DFT results

Formula, Symmetry, System, Method, Longitudinal elastic stiffness along the plane's normal [GPa]
titania, P4_2/mnm, "cleavage fracture on (111) planes, rutile-type, interlocking corrugated cut (0.24 Å), both surfaces ending in O", r2SCAN meta-GGA, 462